formula, space group, method, result
tetragonal cobalt hafnium germanide (Co2HfGe2), I4/mmm, PBEsol, average DOS within approximately ±0.2 eV of the Fermi level 0.601 states/eV per atom
rhombohedral Fe4CoGa2 intermetallic, R-3m, PBEsol+SOC, average DOS within approximately ±0.2 eV of the Fermi level 0.796 states/eV per atom; maximum atom-resolved spin moment 2.154 μB; maximum on-site orbital magnetic moment (absolute value) 0.049 μB